DFT results

According to hybrid DFT (HSE06), C₂GaSbSc₄ (P6̄m2) has an E_form of -0.79 eV atom⁻¹.
At the DFT (r2SCAN) level, Ba₂S₄Si (Ama2) shows an E_form of -1.84 eV atom⁻¹.
At the optB88-vdW level, AlAs₂In₃N₂ (Cm) (remark: doubtful: it includes the strain energy of another functional's geometry) shows an E_form of -0.17 eV atom⁻¹.
At the DFT (PBEsol) level, AgCo₅Cu (I4mm) shows an E_form of 0.21 eV atom⁻¹.
According to PET-OMat-S (machine-learned potential), AuLa (Pm3̄m) has an E_form of -0.80 eV atom⁻¹.
At the vdW-DF level, PbSn₄Te₅ (R3̄m) (remark: doubtful: it includes the strain energy of another functional's geometry) shows an E_form of -0.32 eV atom⁻¹.
According to PET-OMat-S (machine-learned potential), Ca6SbP5 (P31m) has an E_form of -1.03 eV atom⁻¹.
According to DFT-LDA, Co₂Sn₃ (P3̄m1) has an E_form of -0.10 eV atom⁻¹.
According to hybrid DFT (HSE06), Nb₁₁Ti (Cmmm) has an E_form of 0.02 eV atom⁻¹.
According to hybrid DFT (HSE06), AsGa₄NP₂ (P3m1) (remark: doubtful: it includes the strain energy of another functional's geometry) has an E_form of -0.28 eV atom⁻¹.
According to DFT (r2SCAN), Mg₆O₂RuS₆ (I4/mmm) has an E_form of -1.50 eV atom⁻¹.
At the r²SCAN+rVV10 level, MoS₂Te₂Ti (P6̄m2) shows an E_form of -0.85 eV atom⁻¹.
According to DFT (PBEsol), LiO₈Sb₃ (C2/m) has an E_form of -1.33 eV atom⁻¹.
According to hybrid DFT (HSE06), Sc2AuGa3 (P3m1) (remark: doubtful: it includes the strain energy of another functional's geometry) has an E_form of -0.73 eV atom⁻¹.
At the MACE-MPA-0 (machine-learned potential) level, S₂SeTeZn₄ (P3m1) shows an E_form of -0.66 eV atom⁻¹.
According to DFT (r2SCAN), LiO₆RuY₂ (P2₁/c) has an E_form of -2.79 eV atom⁻¹.